Simulation summary

Ta<sub>8</sub>Ru<sub>3</sub>Mg in P4/mmm | DFT (r2SCAN) | crystal density: 14.46 g/cm3 | mean nearest-neighbour distance: 2.780 Å | a-axis length: 3.201 Å | lattice parameter c: 19.89 Å | average of the 8 shortest interatomic distances from the Mg site: 2.916 Å
LuCu<sub>6</sub>S<sub>8</sub> in Fm-3m | DFT (r2SCAN) | crystal density: 4.039 g/cm3 | mean nearest-neighbour distance: 2.323 Å | a-axis length: 11.02 Å | average of the 3 shortest interatomic distances from the S site: 2.294 Å
LaSm<sub>3</sub>N<sub>4</sub> in Pm-3m, uniaxial [110] strain of -1.2% | DFT (PBEsol) | crystal density: 8.378 g/cm3 | mean nearest-neighbour distance: 2.514 Å | shortest Sm–neighbor distance in the first coordination shell: 2.514 Å | maximum first-shell Sm–neighbour separation r<sub>max</sub>: 2.532 Å | mean strain normal to the load axis: 0.312 %
Zr<sub>2</sub>TiS<sub>2</sub>Se<sub>4</sub> in P3m1 | r²SCAN+D3(BJ) | crystal density: 4.813 g/cm3 | mean nearest-neighbour distance: 2.602 Å | a-axis length: 3.672 Å | lattice parameter c: 18.03 Å | average of the 6 shortest interatomic distances from the Zr site: 2.615 Å
Ni<sub>9</sub>AuSn<sub>2</sub> in P4/mmm | DFT (PBEsol) | crystal density: 10.82 g/cm3 | mean nearest-neighbour distance: 2.583 Å | a-axis length: 3.669 Å | lattice parameter c: 10.97 Å | average of the 12 shortest interatomic distances from the Au site: 2.583 Å
C<sub>10</sub>H<sub>6</sub>O<sub>6</sub> in C2/c, at 0.5 gigapascals | r²SCAN+D3(BJ) | crystal density: 1.770 g/cm3 | mean nearest-neighbour distance: 1.172 Å | maximum first-shell H–neighbour separation r<sub>max</sub>: 1.077 Å
ZrSnPtSe6 in P3m1 | r²SCAN+D3(BJ) | crystal density: 6.673 g/cm3 | mean nearest-neighbour distance: 2.636 Å | a-axis length: 3.771 Å | lattice parameter c: 17.76 Å | average of the 6 shortest interatomic distances from the Zr site: 2.688 Å
ruthenium(III) oxide in C2/m | DFT (r2SCAN) | crystal density: 7.721 g/cm3 | mean nearest-neighbour distance: 1.971 Å | a-axis length: 10.40 Å | b: 3.118 Å | lattice parameter c: 6.805 Å | ∠(a, c) of the conventional cell: 102.8 °
Pd<sub>2</sub>Cd in C2/m | DFT (r2SCAN) | crystal density: 11.09 g/cm3 | mean nearest-neighbour distance: 2.764 Å | a-axis length: 8.515 Å | b: 4.186 Å | lattice parameter c: 5.589 Å | ∠(a, c) of the conventional cell: 102.0 °
InAl<sub>3</sub>As<sub>4</sub> in Fmm2 | hybrid DFT (HSE06) | crystal density: 4.271 g/cm3 | mean nearest-neighbour distance: 2.477 Å
ErAuZn4 in F-43m | DFT (PBEsol) | crystal density: 10.53 g/cm3 | mean nearest-neighbour distance: 2.736 Å | a-axis length: 7.335 Å | average of the 6 shortest interatomic distances from the Zn site: 2.593 Å
Pb<sub>2</sub>HgSe<sub>3</sub> in Immm | DFT (r2SCAN) | crystal density: 8.544 g/cm3 | mean nearest-neighbour distance: 2.936 Å | a-axis length: 4.249 Å | b: 6.151 Å | lattice parameter c: 12.67 Å | average of the 6 shortest interatomic distances from the Se site: 3.024 Å
Zr<sub>3</sub>IrCo<sub>2</sub> in P-3m1 | DFT (PBEsol) (remark: not the ground state) | crystal density: 9.917 g/cm3 | mean nearest-neighbour distance: 2.718 Å | a-axis length: 4.520 Å | lattice parameter c: 11.05 Å | mean first-shell distance at the Zr site: 2.904 Å
LaFeIrSi<sub>2</sub> in F222, chemically ordered, F222 | DFT (r2SCAN) | crystal density: 8.652 g/cm3 | mean nearest-neighbour distance: 2.479 Å | a-axis length: 5.792 Å | b: 10.12 Å | lattice parameter c: 17.40 Å
CaNiSn in P4/nmm | DFT (PBEsol) | crystal density: 5.513 g/cm3 | mean nearest-neighbour distance: 2.723 Å | a-axis length: 4.405 Å | lattice parameter c: 6.750 Å | average of the 4 shortest interatomic distances from the Ni site: 2.561 Å
MnGa2PO8 in Cmmm | DFT (r2SCAN) | crystal density: 5.349 g/cm3 | mean nearest-neighbour distance: 1.766 Å | a-axis length: 6.094 Å | b: 6.371 Å | lattice parameter c: 5.650 Å | average of the 6 shortest interatomic distances from the P site: 1.709 Å